At the HSE06 on r2SCAN geometries level, an extra Ag atom in borosilicate glass with four B to 15 Si (charge +1, mean over cells) (remark: not checked against measurements; the glass is a bond-switching model) shows a migration barrier over 10 Å from the lowest-energy site of 0.42 eV.